DFT results

## cubic zinc telluride, v_Te defect
HSE06 results
transition level (2+/0) above Ev: 1.02 eV
transition level (2+/0) below Ec: 1.30 eV